First-principles data

Calculations on Cs<sub>3</sub>Mn<sub>3</sub>V<sub>4</sub>O<sub>16</sub> (space group P-1, triclinic) with r²SCAN+U (remark: the magnetic order is undecided) yield a net moment of 0.46 μB/atom.

Calculations on Sc<sub>3</sub>As<sub>2</sub>Se (space group Immm, orthorhombic) with phonons alone in r²SCAN, at 300 K yield a mean free path of electrons at 300 K in r2SCAN of 11.6 nm.

With r²SCAN+rVV10, we obtain for BeHCl (space group C2/m, monoclinic) an energy of formation of -0.86 eV/atom.

Calculations on Mn<sub>2</sub>Ga<sub>3</sub> (space group P-3m1, trigonal) with r²SCAN yield a volume of 16.0 Å³/atom.

With r²SCANh, we obtain for ZrSnO<sub>4</sub> (space group Cmmm, orthorhombic) a theoretical least direct gap of 3.79 eV, a theoretical band gap with spin-orbit coupling of 3.79 eV, a density of 6.11 g/cm³ and an energy above competing phases of 42 meV/atom.

With r²SCAN+rVV10, we obtain for InSbTe3 (space group P21/m) a shear modulus of 15 GPa and a Young's modulus of 39 GPa.

With PBEsol, we obtain for the Tc<sub>2</sub>Al(105) surface (space group I4/mmm, tetragonal) a work function of 4.46 eV.

With HSE06, we obtain for Li<sub>3</sub>AlH<sub>6</sub> (space group R-3, rhombohedral) a theoretical least direct gap of 4.92 eV.